Crystal & Method & Remark & Result \\
\hline
Cr3Sn on amorphous HfO2 & r2SCAN with HSE06 band edges & a learned potential made the glass; doubtful & p-SBH 3.522 eV \\
SiGe (Ge content 6.25%)/SiGe (Ge content 18.75%) on a (001) Si₀.₉₃₇₅Ge₀.₀₆₂₅ substrate & HSE06 + spin-orbit coupling & - & conduction band offset Ec(Si₀.₈₁₂₅Ge₀.₁₈₇₅) − Ec(Si₀.₉₃₇₅Ge₀.₀₆₂₅) 0.046 eV; valence band offset Ev(Si₀.₉₃₇₅Ge₀.₀₆₂₅) − Ev(Si₀.₈₁₂₅Ge₀.₁₈₇₅) -0.131 eV; theoretical band gap of Si₀.₉₃₇₅Ge₀.₀₆₂₅ 1.094 eV; theoretical band gap of Si₀.₈₁₂₅Ge₀.₁₈₇₅ 1.010 eV \\
NbN/Cd₂SeTe(001) interface & r2SCAN with HSE06 band edges & this method failed a lab check: a barrier's change between two contacts on one III–V crystal; this method failed a lab check: a barrier's change between two nitrides or other such compounds on Si or Ge & n-SBH 0.21 eV; p-SBH 0.88 eV \\
Os(0001) contact to 1L PdSe₂ & r2SCAN+rVV10 & the sheet didn't stay whole & Wad (unrelaxed) 3.492 J/m2; interfacial spacing 2.166 Å; WF of the contact 5.418 eV; VL shift on addition of the two-dimensional layer -0.172 eV \\
cubic ZnTe(110)/tetragonal AgAlTe₂(110) interface & r2SCAN+rVV10 & - & separation work 0.83 J/m2; minimum film–substrate interatomic distance 2.60 Å; potential step due to the interface dipole -0.11 eV \\
cubic Au(110)/tetragonal CuAlTe₂(110) interface & r2SCAN+rVV10 & - & shortest distance across the interface 2.58 Å; interfacial dipole shift 0.19 eV \\
amorphous-SiO₂/mostly crystalline HfO₂ interface with an oxide layer of Ra and Y in a 75:25 ratio & r2SCAN with HSE06's opening & a learned potential made the glass & theoretical slab bandgap 4.533 eV \\
hexagonal GaS(0001)/tetragonal CuInTe₂(001) interface & r2SCAN+rVV10 & - & separation work 0.13 J/m2; shortest distance across the interface 3.52 Å; interfacial dipole shift -0.03 eV \\